First-principles data

hybrid DFT (HSE06) gives a La atom occupying an Al lattice site paired with a La atom occupying an Al lattice site in alpha-aluminium oxide (R-3c) (charge +1, spin 1/2, about C1 symmetry, nucleus: Al with 6 O at 1.81 to 1.97 Å, 1.97 Å from the atom with the most spin) (remark: the isotropic part lacks core polarization) an isotropic ²⁷Al hyperfine coupling a of -9.13 MHz and an axial ²⁷Al hyperfine coupling b (A∥ = a + 2b) of 2.20 MHz.